Calculated properties

IrSn₂ in Fm-3m, cubic, Ir-site Pd, 1 in 8 by vdW-DF-cx => density of states within about 0.4 eV of the Fermi level 0.415 states/eV per atom
Sc₃IrGa₃ in C2/m, monoclinic, Ga-site Hg (next to 1 Ga and 3 Ir), 1 in 18 by r²SCAN+SOC => density of states within about 0.4 eV of the Fermi level 0.613 states/eV per atom
W₂Re₂SSe₇ in P1, triclinic, neutral Se vacancy (site 6 of 7), 24-atom cell by HSE06 => density of states within about 0.4 eV of the Fermi level 0.197 states/eV per atom
CaScIn6 in P4/mmm, neutral Ca interstitial, 32-atom cell by optB88-vdW => density of states within about 0.4 eV of the Fermi level 0.506 states/eV per atom
HfZrMoN₃ in P-6m2, hexagonal by HSE06 => density of states within about 0.4 eV of the Fermi level 0.423 states/eV per atom
TiZnIn₂ in P4/mmm, tetragonal by optB88-vdW => density of states within about 0.4 eV of the Fermi level 0.418 states/eV per atom
orthorhombic PtSi in Pnma, Ag substituting for Si, 1 in 16 by r²SCAN+rVV10 => density of states within about 0.4 eV of the Fermi level 0.206 states/eV per atom
CuAuSn in F-43m, cubic by r²SCAN+rVV10 => density of states within about 0.4 eV of the Fermi level 0.335 states/eV per atom